ordered K0.5Na0.5F (space group Fd-3m) | r2SCAN | net magnetic moment μ: 0.00 Bohr magnetons per atom
Pr4N2Se3 (space group C2/c) | r2SCAN (remark: 4f moments left out) | net magnetic moment μ: 0.00 Bohr magnetons per atom
YCeAs (space group I4/mmm) | r2SCAN | net magnetic moment μ: 0.00 Bohr magnetons per atom
K2NaCrF6 (space group Fm-3m) | PBE | net magnetic moment μ: 0.00 Bohr magnetons per atom
NaGaOS (space group Pmc21) | r2SCAN | net magnetic moment μ: 0.00 Bohr magnetons per atom
ScLi2PS (space group P-3m1) | r2SCAN | net magnetic moment μ: 0.00 Bohr magnetons per atom
VLiCs2O4 (space group Cmc21) | r2SCAN | net magnetic moment μ: 0.00 Bohr magnetons per atom
BiCrO3 (space group C2/c) | r2SCAN | net magnetic moment μ: 0.00 Bohr magnetons per atom; vs experiment: saturation moment per atom = 0.01 μB (in a saturating field, approximate weak net moment of antiferromagnet, below 120 K)